substitutional silver on an tantalum site in a-Ta50C25N25 (unweighted average over sites) was studied in RPBE on r2SCAN geometries (remark: not checked against measurements; a learned potential made the glass), where its substitutional energy with respect to bulk silver and bulk tantalum equals 2.75 eV. the gas-phase dissociative ionization e⁻ + AlF2Cl → AlF2 + Cl⁺ + 2 e⁻ was studied in B2GP-PLYP-D3(BJ)//ωB97X-D3(BJ) (remark: not checked against measurements), where its Eth (thermochemical, 0 K) equals 17.80 eV. Within transition-state theory on HSE06-D3(BJ)//r2SCAN+rVV10, the etch step (*Si)GeF3 + HF(g) + H2O(g) → *SiH + GeF4(g) + H2O(g) (HF breaking the last Ge-Si back bond, with H2O as the proton's relay) on Si(111), with one H on each top Si atom (1.15 nm² cell) (remark: r2SCAN+rVV10 missed its lab check on barriers) is found to have a log10 of the rate coefficient in s⁻¹ for crossing the activation barrier from the adsorbed state, 25 °C of -22.6, a log10 of the rate coefficient in s⁻¹ for crossing the activation barrier from the adsorbed state, 250 °C of -8.2 and a log10 of the rate coefficient in s⁻¹ for crossing the activation barrier from the adsorbed state, 600 °C of -0.5. the reaction TeCl(SH)(g) → TeCl(g) + SH(g) was studied in r2SCAN-D4//ωB97X-D3(BJ) (remark: not checked against measurements), where its bond dissociation energy (BDE) at 0 K equals 2.23 eV. Within ωB97M-V//ωB97X-D3(BJ), e + AlF2(NH2) → F + AlF(NH2)+ + 2e (dissociative ionization, gas phase) (remark: not checked against measurements) is found to have an Eth (thermochemical, 0 K) of 14.28 eV. Within harmonic transition-state theory on r2SCAN+rVV10//rev-vdW-DF2, the reaction N(CH3)3* + O* → CH3N(CH2)CH3* + OH* on the Ru(0001) surface (remark: the same calculation in rev-vdW-DF2 missed its lab check on barriers) is found to have a log10 of the forward rate constant in s⁻¹ at 200 °C, per site at unit coverages of -2.7, a log10 of the forward rate constant in s⁻¹ at 300 °C, per site at unit coverages of 0.0, a log10 of the forward rate constant in s⁻¹ at 400 °C, per site at unit coverages of 1.9 and a log10 of the backward rate constant in site⁻¹ s⁻¹ at 300 °C and unit coverages of 2.4. Within r2SCAN+rVV10, the reaction [C5H4N]* + Ru(EtCp)2 → EtCp* + [C5H4N]Ru(EtCp)* (Ru(EtCp)2 = bis(ethylcyclopentadienyl)ruthenium) at a full inhibitor layer of pyridine (bound by pyridine → C5H4N* + ½ H2; 4.5 per nm²), less one molecule per cell, on bare TiN(100) surface (surface cell area 1.78 nm²) (remark: not checked against measurements; a structure isn't fully relaxed; from a constrained structure, not a true saddle; its electronic state is in doubt) is found to have a ΔE‡ (from the adsorbed state) of 6.09 eV. Within DD-RSH-CAM, an interstitial N atom (N_i) in cubic ZnTe (F-43m, cubic) (remark: a lower state may be missing; this method missed its lab check) is found to have an upper limit of the stable charge-state range of 1 e and a lowest stable defect charge state of -3 e. Within B2GP-PLYP-D3(BJ)//ωB97X-D3(BJ), the dissociation of ScCl3(NH3) into ScCl2(NH3) and Cl in the gas phase (remark: not checked against measurements) is found to have a bond dissociation energy (BDE) at 0 K of 5.38 eV. Within RPBE ΔSCF on r2SCAN+rVV10 geometries, a surface Mo atom (bonded to 2 O and 10 Mo, and to O of the adsorbate; 1.1 Å below the adsorbate-free surface's top heavy atom) beside the adsorbed product of the step H2O → OH* + H* (H2O dissociates at a bond to H) on Mo(110)-(2×1)-O (θ = 1/2, 3-fold hollow sites) (surface coverage 0.89 nm⁻²) (remark: the product may have lower forms) is found to have a Mo 3d5/2 binding energy (referenced to the Fermi level, calibrated to one measured line) of 228.35 eV and a XPS chemical shift of Mo 3d5/2 from the substrate component of 0.46 eV. the elementary step CH3CH2CH2* + * → CH3CHCH2* + H* on Mo3Si(110) with Si termination was studied in optB88-vdW//rev-vdW-DF2 (remark: the same calculation in rev-vdW-DF2 missed its lab check), where its forward activation barrier from the adsorbed reactant equals 1.18 eV. An Ir-for-Sc substitution (Ir_Sc) in L12 ScAl3 was studied in PBEsol (remark: not checked against measurements), where its defect relaxation volume equals -2.4 Å³, its minimum dE_f/dε over defect orientations for biaxial tensile strain in the (001) plane equals -6 meV/%, its biaxial strain coefficient of the defect formation energy ((001) plane, tensile positive), highest value over all orientations equals 76 meV/%, its strain sensitivity of the defect formation energy under [100] uniaxial tensile stress, signed minimum over orientations equals -36 meV/% and its strain derivative of the defect formation energy for uniaxial stress along [100] (tensile strain positive), maximum over defect orientations equals 31 meV/%. An O atom (bonded to 4 In; 3.30 Å from the defect) at interstitial H (charge +1; as a hydroxyl; nearest metals In at 2.6 Å, In at 2.6 Å, In at 2.7 Å, In at 3.2 Å and In at 3.5 Å) in a-In–Ga–Zn–O with cation ratio In:Ga:Zn = 4:1:1 was studied in r²SCAN (remark: such values missed their lab check; a learned potential made the glass; the structure isn't a minimum in HSE06), where its ¹⁷O QCC (C_Q) equals -1.55 MHz and its ηQ equals 0.63. Within r²SCAN, hexagonal Re2Hf (P63/mmc, hexagonal) is found to have a lattice parameter along the a axis of 5.247 Å and a lattice parameter c of 8.605 Å. Experimentally, it has a = 5.254, c = 8.6 Å (C14). Within LAK on r2SCAN geometries, a Zn atom (neighbours O at 1.95, 1.98, 2.04 and 2.05 Å; nearest metal Zn at 2.91 Å; 2.74 Å from the defect) at interstitial H (charge 0; as H on metal; nearest metals Zn at 1.8 Å, Zn at 2.4 Å, Zn at 2.4 Å, Zn at 2.7 Å and Zn at 3.1 Å) in a-In–Ga–Zn–O with cation ratio In:Ga:Zn = 1:1:2 (remark: a learned potential made the glass; this form is never the stable one in HSE06) is found to have a s contribution to the local spin moment in the PAW sphere of -0.002 electrons, a p-projected spin density integrated over the atomic PAW sphere of -0.002 electrons and a nd↑ − nd↓ in the atom's PAW sphere of 0.001 electrons. Within optB86b-vdW, a 5-layer stack of BN in Ab Bc Cb Ac Cb stacking (sites lettered from the bottom, anions in capitals) (remark: not checked against measurements) is found to have a vacuum-aligned VBM (upper-side vacuum) of -5.869 eV and an E_CBM − E_vac (top side) of -1.751 eV. F2 adsorbed on hydroxylated m-ZrO2(-111), 4.5 bridging OH nm⁻² (coverage 0.75 per nm², reacted: split into 2 × F (on Zr), 1 F-F bond opened) was studied in ωB97M-V//r2SCAN+rVV10 (remark: not checked against measurements), where its reactive adsorption energy from the gas (negative if exothermic) equals -4.37 eV. the aqueous-phase reaction of HF2⁻/NH4⁺ with the low-k OSG model cluster Si(CH3)(OH)2–OSiH3 that breaks the Si–O bond (associative reaction path, 1 M etchant as a preformed complex, 3 added explicit waters) was studied in ωB97M-V/SMD//B3LYP-D4 (remark: this method missed its lab check; the change with temperature is unreliable), where its largest free energy barrier at 80 °C measured from the reactants or any preceding minimum equals 85.5 kJ/mol and its common logarithm of the transition-state theory (TST) rate per bond per second with 1 molar pre-associated etchant at 80 °C equals 0.2. Within ωB97M-V/SMD//B3LYP-D4 with no outer waters, the [AuBr3(H2O)] species in an aqueous medium (square-planar geometry, singlet state) is found to have a q_IAO(Au) of 1.05 e, a mean IAO charge of the coordinated bromine atoms of -0.41 e, a sum of IAO atomic charges over the coordinated water molecule of 0.19 e and an IAO partial charge of the most positively charged hydrogen atom of 0.454 e. the gas-phase reaction B(NHtBu)3 → B(NHtBu)2 + NHtBu was studied in a collision-limit estimate on r2SCAN-D4//PBE0-D3(BJ) (remark: not checked against measurements), where its log₁₀ of the upper-bound high-pressure-limit rate coefficient in s⁻¹ at 200 °C equals -26.3, its log₁₀ of the upper-bound high-pressure-limit rate coefficient in s⁻¹ at 300 °C equals -17.9 and its log₁₀ of the upper-bound high-pressure-limit rate coefficient in s⁻¹ at 400 °C equals -12.0. Within r2SCAN on HSE06 geometries, a Mg substitutional (Mg_C) in cubic C (Fd-3m, cubic) (charge +1, spin 3/2, about Td symmetry, nucleus: C with 4 C at 1.49 to 1.55 Å, 1.49 Å from the atom with the most spin, mean of 12 alike) (remark: in a test radical the isotropic part was over 25% off the all-electron value) is found to have an isotropic HFCC for ¹³C of -4.77 MHz and a b(¹³C) (where A∥ = a + 2b) of 1.00 MHz. B33 PtHf (b > c > a) was studied in RPBE + Boltzmann transport with electron-phonon scattering (remark: the same calculation in r2SCAN missed its lab check on Hall coefficients for a constant mean free path; the lattice has imaginary phonons at 295 K in one or more functionals), where its ordinary Hall coefficient R0 at 295 K in a weak field parallel to a (negative for electron-like carriers) equals -4.44 ×10⁻¹⁰ m³/C, its ordinary RH at 295 K (H ∥ b, low-field limit, negative if electron-like) equals -4.03 ×10⁻¹⁰ m³/C, its low-field ordinary Hall coefficient RH at 295 K for B ∥ c equals -3.23 ×10⁻¹⁰ m³/C, its low-field ordinary Hall constant at 295 K, averaged over field directions (positive if hole-like) equals -3.90 ×10⁻¹⁰ m³/C and its phonon-limited μH at 295 K (from directional averages) equals 18 cm² V⁻¹ s⁻¹. Within LAK on r2SCAN geometries, an O atom (neighbours Zn at 1.90 Å (which has 5 O), Zn at 2.00 Å (4 O), In at 2.13 Å (5 O); 2.42 Å from the defect) at an O vacancy holding one H (charge -1; as H on metal; the missing O was bonded to 2 Ga and 1 Zn; nearest metals Zn at 1.4 Å, Ga at 1.4 Å, Ga at 2.0 Å, Zn at 3.4 Å and Zn at 3.7 Å) in a-InGaZnO4 model prepared by cooling at 3 K/ps (remark: such values missed their lab check; a learned potential made the glass; it may ionize in a larger cell; metals trap two of the electrons, and in HSE06 such forms are almost never as stable as charge +1) is found to have a ¹⁷O QCC (C_Q) of -2.40 MHz and a ηQ of 0.07. Within HISS + one-dimensional multiphonon theory with HSE06 coupling, a Li-for-Hf substitution (Li_Hf) in m-HfO2 (total magnetic moment 1 μB for q = 0 and 0 μB for q = -1) (remark: the host also self-traps holes; from an extrapolated curve; near or past the s-wave limit, so it only shows fast capture; such values missed their lab check badly, and real capture can be far faster) is found to have a σp (direct multiphonon, 300 K, q = -1) of 8.3e-13 cm².